Calculated properties

With HSE06, we obtain for orthorhombic Na2UO2(BO3) (space group Cmcm) a calculated VBM–CBM gap of 3.6 eV. Calculations on tetragonal MgRh2Sn2 (space group P4/mbm) with HSE06 yield a calculated VBM–CBM gap of 0.0 eV. Calculations on tetragonal K2Sc2Sb2O (space group I4/mmm) with HSE06 yield a calculated VBM–CBM gap of 0.5 eV. With HSE06, we obtain for rhombohedral Pr3GdAl4O12 (space group R32) (remark: 4f levels left out) a calculated VBM–CBM gap of 5.7 eV. With r2SCAN+rVV10, we obtain for triclinic C12H23Al2NO (space group P-1) a calculated VBM–CBM gap of 4.2 eV. With r2SCAN, we obtain for Ca3Au7Ge4 (space group Imm2) a calculated VBM–CBM gap of 0.0 eV. With r2SCAN, we obtain for NaTl2Rh3F12 (space group R-3m) a calculated VBM–CBM gap of 1.5 eV. With HSE06, we obtain for monoclinic MgMnGa4Se8 (space group C2) a calculated VBM–CBM gap of 2.8 eV. Calculations on tetragonal Cs2In3 (space group I4/mmm) with HSE06 yield a calculated VBM–CBM gap of 0.2 eV. With HSE06, we obtain for Ba3Sr3Sb2P4 (space group P-62m) a calculated VBM–CBM gap of 0.9 eV. With HSE06, we obtain for hexagonal CaZnGe (space group P-6m2) a calculated VBM–CBM gap of 0.0 eV. Calculations on monoclinic K2WCl2F4 (space group C2/m) with r2SCAN+U yield a calculated VBM–CBM gap of 2.7 eV. Calculations on monoclinic Ni8P2S (space group C2/m) with HSE06 yield a calculated VBM–CBM gap of 0.0 eV. Calculations on tetragonal ScTiS (space group P4/nmm) with HSE06 yield a calculated VBM–CBM gap of 0.0 eV. Calculations on triclinic C12H12CdI2N6 (space group P-1) with HSE06 yield a calculated VBM–CBM gap of 2.3 eV. With HSE06, we obtain for triclinic C15H12MoN2O6 (space group P-1) a calculated VBM–CBM gap of 1.9 eV. Calculations on AgAl5Te8 (space group C2) with HSE06 yield a calculated VBM–CBM gap of 1.5 eV. With HSE06, we obtain for monoclinic MgTi4S8 (space group C2/m) a calculated VBM–CBM gap of 0.0 eV. Calculations on hexagonal Tl3PO3S (space group P63) with r2SCAN+rVV10 yield a calculated VBM–CBM gap of 2.7 eV. With HSE06, we obtain for triclinic Ba4Co3NbO12 (space group P1) a calculated VBM–CBM gap of 2.5 eV. Calculations on monoclinic TaPd4Cu (space group C2/m) with r2SCAN yield a calculated VBM–CBM gap of 0.0 eV. Calculations on Mg2MnWO6 (space group P21/c) with HSE06 yield a calculated VBM–CBM gap of 2.8 eV. Calculations on tetragonal CaMgRu2Ge2 (space group P4mm) with HSE06 yield a calculated VBM–CBM gap of 0.0 eV. With HSE06, we obtain for TlTcF6 (space group R-3m) a calculated VBM–CBM gap of 1.8 eV. Calculations on LaNi6Zn6 (space group Immm) with r2SCAN yield a calculated VBM–CBM gap of 0.0 eV. Calculations on monoclinic NaYCl4 (space group P2/c) with HSE06 yield a calculated VBM–CBM gap of 6.0 eV. With r2SCAN, we obtain for rhombohedral BaRh2IrGa4 (space group R-3m) a calculated VBM–CBM gap of 0.0 eV. Calculations on orthorhombic Hf3Mn4P4 (space group Immm) with r2SCAN yield a calculated VBM–CBM gap of 0.0 eV. Calculations on Fe2VO4 (space group C2/m) with HSE06 yield a calculated VBM–CBM gap of 1.5 eV. With HSE06, we obtain for ZnGaCr4Se8 (space group F-43m) a calculated VBM–CBM gap of 0.0 eV. With GW (G0W0@r2SCAN), we obtain for monoclinic Li2SnSe3 (space group Cc) a calculated VBM–CBM gap of 2.8 eV. Calculations on MgMn3TiO8 (space group C2/m) with HSE06 yield a calculated VBM–CBM gap of 2.4 eV.